Computed values

Formula; Case; Functional; Remark; ΔE_onset (O K-edge XAS, relative to the same atom without the defect) [eV]; O K-edge absorption centroid shift relative to the same atom without the defect [eV]
reduced-density amorphous InGaZnO4 (ρ = 5.24 g cm⁻³); "O atom (neighbours Ga at 1.89 Å (which has 4 O), Ga at 1.96 Å (4 O), Ga at 2.01 Å (4 O); 1.77 Å from the defect) at an O vacancy (charge +2; the missing O was bonded to 2 Ga and 1 Zn; nearest metals Ga at 1.8 Å, Ga at 2.0 Å, Zn at 2.3 Å, Zn at 3.0 Å and Zn at 3.7 Å)"; LAK with a full core hole on r2SCAN geometries; "such values missed their lab check; a learned potential made the glass; includes a lasting rearrangement of the glass"; 0.15; -0.28